Calculated properties

Formula & Space group & Theory & Remark & Structural energy difference relative to the P3m1 form [meV atom⁻¹] \\
\hline
3C-SiC & F-43m & MEAM (force field) & - & -5.18 \\
zinc blende Si0.5Ge0.5 & - & GGA-PBEsol & doubtful: it includes the strain energy of another functional's geometry & 3.68 \\